Calculated properties

## NbNi$_2$Zn (space group P6$_3$/mmc)
r2SCAN meta-GGA results
bulk modulus: 193 GPa

## Cs$_2$BrCl$_5$ (space group P2$_1$/m)
r2SCAN+rVV10 results
bulk modulus: 14 GPa

## Mo$_2$Si$_2$O$_7$ (space group P$\bar{3}$1m)
r2SCAN+U results
bulk modulus: 151 GPa

## CaNiCo$_2$O$_6$ (space group C2/m)
r2SCAN meta-GGA results
bulk modulus: 132 GPa